stannous sulfate in Pnma, #62, (1 0 0) surface plane, terminated by O (out of SO) over S (out of SO) and 2 O, from the bulk band edges
functional: HSE06
electron affinity χ: 3.48 eV

IGZO in P2/m, #10, N–W complex (N_O–W_In), ordered mixed crystal
functional: HSE06
μ_spin(q = +2): 0 μB
μ_spin(q = +1): 1 μB